First-principles data

r2SCAN+rVV10 run on bare Ru(0001), methoxo(methyl)bis(methylcyclopentadienyl)hafnium adsorbed on a full inhibitor layer of butylphosphonic acid (bound by BuPO3H2 → PC4H10O3* + ½ H2; 5.7 per nm²), 1.57 nm² cell (remark: the reference layer relaxed to a lower form) finished: shortest distance from the molecule's H to an inhibitor's H = 2.19 Å, height of the precursor's Hf above the undisturbed layer's top heavy atom = 2.9 Å, net Bader charge of the adsorbed molecule = 0.00 e